Computed values

crystal & system & theory & remark & energy relative to AbA Ba stacking [meV per unit cell] & interlayer distance between facing atomic planes [Å] \\
\hline
antiparallel bilayer of boron phosphide on MoS2 midway between AbA Ba and AbA Cb stacking & atomic planes listed from the bottom, A/B/C for anions, layers strained to share one in-plane unit cell & optB86b-vdW & not checked against measurements; sensitive to the choice of valence shells & -5.44 & 3.411 \\